formula	space group	case	theory	average volume per atom [Å³ per atom]
monoclinic intermetallic TiAl	P21/m	-	r2SCAN+rVV10+SOC	15.9
BaCdIn3	I-4m2	-	DFT (r2SCAN)	29.4
orthorhombic KLi2Sb (potassium lithium antimonide)	Amm2	-	DFT (r2SCAN)	29.6
rhombohedral Al3B2P3As2	R3m	-	DFT (r2SCAN)	17.8
hexagonal SrBaPH	P63mc	-	DFT (r2SCAN)	28.9
tetragonal TaNiCuSi2 (tantalum nickel copper silicide)	I-4m2	-	AM05	12.8
orthorhombic ordered TiW0.5Mo0.5SSe3	Pmm2	(010) in-plane biaxial strain of -2%	HSE06+D3(BJ)	18.5
orthorhombic VWTi2Si4 (vanadium tungsten titanium silicide)	Pmm2	-	DFT (PBEsol)	14.1
tetragonal NaZnP (sodium zinc phosphide)	P4/nmm	-	PET-OMat-S (machine-learned potential)	19.1
orthorhombic Rb3CsTeHI	Imm2	-	DFT (r2SCAN)	43.1
tetragonal BaMn2Bi2O (barium manganese bismuth oxide)	P4/mmm	-	DFT (r2SCAN)	24.4
cubic intermetallic WPt3	Pm-3m	-	DFT (PBEsol)	15.1